Simulation summary

- Na2MgCoF6 (R3): r2SCAN (remark: doubtful: the result may have an error that comes from the set-up or the analysis) C11 96.94 GPa, C12 61.39 GPa, C13 71.53 GPa, C33 57.04 GPa, C44 39.23 GPa